Simulation summary

GW (G₀W₀@r²SCAN) run on Br3LiPb in Pm-3m finished: computed Eg^dir = 2.829 eV
DD-r²SCANH run on CS14 in R-3m, at a pressure of 6 GPa finished: computed Eg^dir = 3.390 eV
PET-OMAD-S (machine-learned potential) run on CdHg2Se3 in F222 (remark: doubtful: it relaxed to a cell whose proportions differ from the given one's by over 8%; without LO-TO splitting) finished: maximum zone-center phonon frequency (no LO-TO splitting) = 141 cm⁻¹
HLE17 run on Ag3Cu5 in P2/m, ε_biax = +3% in the (001) plane (remark: doubtful: the k-mesh, or the interpolation on it, may be too coarse) finished: near-Fermi-level density of states (DOS, window half-width ≈ 0.2 eV) = 0.266 states/eV per atom